First-principles data

O interstitial at the SiO2/Si0.5Ge0.5(001) interface (Si0.5Ge0.5 strained to Si), 0.1 Å into the Si0.5Ge0.5 from interface 1, bonded to 2 Si at charge 0, bonded to 2 Si at charge -2, Fermi level at the VBM of Si0.5Ge0.5, against O2 molecules; HISS (remark: one site in one model; its rebonding leaves an atom further out short of a bond; not checked against measurements); formation energy (charge -1): -0.67 eV; formation energy (charge -2): 0.10 eV
a Si vacancy near the interface of SiO2 on 4H-SiC(11-20), 3.8 Å into the 4H-SiC from interface 1, at a site bonded to 4 C, Fermi level at the VBM of 4H-SiC, against Si; HISS (remark: one site in one model; not checked against measurements); formation energy (charge -1): 9.93 eV; formation energy (charge -2): 12.79 eV; formation energy (charge -3): 16.12 eV; formation energy (charge -4): 20.04 eV
CH3CHI adsorbed on Ru(0001) precovered with 1.3 hfac per nm², 1.59 nm² cell, hfac: hexafluoroacetylacetonate; rev-vdW-DF2 (remark: this method missed its lab check on clean surfaces); formation energy (against CH4(g), HI(g) and H2(g)): -0.12 eV
V_O near the interface of orthorhombic HfO2 with its (100) face on amorphous SiO2, 1.9 Å into the amorphous SiO2 from interface 1, at a site bonded to 2 Si, Fermi level at the VBM of orthorhombic HfO2, against O2 molecules; r²SCAN (remark: one site in one model; not checked against measurements); formation energy (charge +1): 5.14 eV; formation energy (charge 0): 4.96 eV